Computed values

Within r2SCAN, MgZrPtCu [#216] is found to have a reflection dip wavelength λ_dip of 410 nm and a dip reflectivity R_dip of 39 %.
Within r2SCAN, K2Na2Sm4Nb2O13 [C2/c] is found to have a second-order elastic constant C46 of 2.5 GPa.
Within r2SCAN+rVV10, MgMnTe2 [P-4m2] is found to have an electron effective mass of 1.70 m_e.
La2ZnP [#63] was studied in r2SCAN+rVV10, where its spontaneous magnetization equals 0.068 T and its electron spin polarisation at εF equals 26 %.
Sc8AsSe3S4 [#166] was studied in r2SCAN, where its Bader volume averaged over Sc sites equals 11.1 Å³, its Bader volume averaged over As sites equals 29.0 Å³, its Bader volume averaged over Se sites equals 28.7 Å³ and its Bader volume averaged over S sites equals 25.1 Å³.
Within r2SCAN, SrMgSn [#189] is found to have a G of 32.0 GPa, a modulus of elasticity of 75.6 GPa, a Poisson's ratio of 0.18, a mass per unit volume of 4.30 g/cc, a bulk modulus B of 39.3 GPa and an elastic anisotropy (universal index) of 0.07.
Ba2RhP [#38] was studied in r2SCAN+rVV10, where its ε2^inter(0.5 eV) equals 13, its ε2^inter(0.75 eV) equals 7.4, its ε2^inter(1 eV) equals 5.7, its ε2^inter(1.25 eV) equals 9.7, its ε2^inter(1.5 eV) equals 19 and its ε2^inter(2 eV) equals 13.
Within r2SCAN, Ba2Pd6SnB [R-3m] is found to have a second-order elastic constant C11 of 115 GPa, a second-order elastic constant C12 of 68.4 GPa, a second-order elastic constant C13 of 76.1 GPa, a second-order elastic constant C33 of 132 GPa, a second-order elastic constant C44 of 27.1 GPa and a second-order elastic constant C14 of -6.6 GPa.
CoGaCrO4 [#91] was studied in r2SCAN+U, where its ∂Eg/∂p equals -0.2 meV/GPa, its computed V(dE_g/dV) equals 0.03 eV, its computed dE_g^dir/d ln V equals 0.68 eV, its d ln M/d ln V equals 0.19 and its bulk modulus B equals 195 GPa.
LaPd4Sb [#65] was studied in r2SCAN, where its average Bader charge of La equals 1.68 e, its average Bader charge of Pd equals -0.46 e and its average Bader charge of Sb equals 0.16 e.
CaInBi2 [#123] was studied in r2SCAN+rVV10, where its bulk modulus K equals 37 GPa.
Within r2SCAN+U, NaCoH2BP2O9 [#14] is found to have a mh* along b of 14 m_e and a c-axis hole effective mass of 17 m_e.